Simulation summary

formula; space group; system; method; remark; surface energy [J/m²]
Pt2NiCuAl6; Cm; (010) surface, 6.2 Å film; GAM; doubtful: it includes the strain energy of another functional's geometry; 1.6